{"formula": "α-alumina", "sg": "R-3c", "case": "antimony dopant on an aluminum site, charge +1, spin 1/2, about C3 symmetry, nucleus: Al with 6 O at 1.81 to 1.98 Å, 2.93 Å from the atom with the most spin, mean of 3 alike", "xc": "r2SCAN on HSE06 geometries", "remark": "this charge is never the stable one", "quadrupole coupling constant CQ(²⁷Al) [MHz]": -3.50, "net spin within the atom's Voronoi cell [electrons]": -0.001}